HSE06@PBE run on La2SSe2 (space group P-6m2) finished: computed smallest direct gap = 2.425 eV
TASK run on In2AlAs3 (space group P3m1), on the lattice of In2AlSb3 (remark: doubtful: the gap is so narrow that the bands may be crossed or inverted) finished: computed smallest direct gap = 0.076 eV
HSE06@PBE run on In2GaAl3N6 (space group Cm), +4.5% shear strain between [100] and [010] finished: computed smallest direct gap = 2.778 eV
HSE06@PBE run on CsNbWO6 (space group Imma) finished: computed smallest direct gap = 4.678 eV
HSE03 run on ScGa2AlN4 (space group P-42m) finished: computed smallest direct gap = 3.740 eV
AM05 run on Ba2ZrTiO6 (space group P4mm), -1.5% (001) biaxial strain finished: computed smallest direct gap = 2.492 eV
AM05 run on Zr2TiSiO8 (space group Cmmm) finished: computed smallest direct gap = 1.502 eV
HSE06 hybrid DFT run on AlPS4 (space group P-42c), +1.6% biaxial strain in the (001) plane finished: computed smallest direct gap = 3.909 eV
DFT (PBEsol) run on ThZnSe3 (space group Cmcm), in the unit cell of ThMnSe3 finished: computed smallest direct gap = 0.799 eV
rev-vdW-DF2 run on tungsten(IV) sulfide, two-dimensional crystal finished: computed smallest direct gap = 1.897 eV
GW (G0W0@PBE) run on MgZrS3 (space group P1) finished: computed smallest direct gap = 1.493 eV
PBEsol+U run on rutile (titanium(IV) oxide) finished: computed smallest direct gap = 2.097 eV; vs measured: smallest direct gap 3.2 eV (rutile)
r2SCAN+D4 run on Cd3ZnSe4 (space group P21), uniaxially strained by +1.5% along [001] finished: computed smallest direct gap = 1.209 eV
PBEsol+D3 run on Bi2O2ClBr, two-dimensional crystal finished: computed smallest direct gap = 2.489 eV
HSE06 hybrid DFT run on Sb3AsSe3 (space group R3m), uniaxially strained by +2.4% along [1-100] finished: computed smallest direct gap = 1.788 eV
RPBE run on moly disulfide, two-dimensional crystal, under an in-plane biaxial strain of -1.2% finished: computed smallest direct gap = 1.749 eV